Calculated properties

According to optB88-vdW, a neutral Si vacancy in Zr3Co4Ge2Si2 (No. 71) (33 atoms/cell) has a near-Fermi-level density of states (DOS, window half-width ≈ 0.4 eV) of 0.747 states/eV per atom.
At the HSE06 hybrid DFT level, the (110) surface plane of dilithium oxide (No. 136) (d_slab = 9.1 Å) shows a mean NN distance of 1.848 Å, a film thickness (nucleus to nucleus) of 8.094 Å and a minimum atomic pair distance r_min of 1.782 Å.
At the r2SCAN meta-GGA level, the (100) surface of Ag2HgGeSe4 (I-42m) (5.9 Å film) shows an E_vac − E_CBM of 4.49 eV.
According to r2SCAN+SOC, the (001) surface plane of TaPd2 (No. 139) (d_slab = 4.2 Å) has a near-Fermi-level density of states (DOS, window half-width ≈ 0.2 eV) of 1.195 states/eV per atom.
At the HSE06 hybrid DFT level, the (010) surface plane of Sn5Se4 (No. 14) (d_slab = 11.4 Å) (remark: doubtful: it includes the strain energy of another functional's geometry) shows a surface energy σ of 0.27 J/m2.
At the PET-OMat-S (machine-learned potential) level, neutral N at an interstitial site in Ti2Ni (No. 140) (24-atom simulation cell, Ni-rich chemical potentials) (remark: doubtful: a label or description may not fit the structure that was computed) shows an energy of formation of -2.12 eV.
At the HSE06 hybrid DFT level, Sb at the Au position in Ti3AuH3 (No. 223) (on 1 of 4 sublattice sites) shows a near-Fermi-level density of states (DOS, window half-width ≈ 0.4 eV) of 0.332 states/eV per atom.
According to optB86b-vdW, a neutral Al vacancy in GaAlS3 (No. 62) (40 atoms/cell) (remark: doubtful: the cell, or its vacuum, may be too small for this result) has a computed widest band gap in the vicinity of the Fermi level of 2.364 eV and a computed E_LUMO − E_HOMO of 0.021 eV.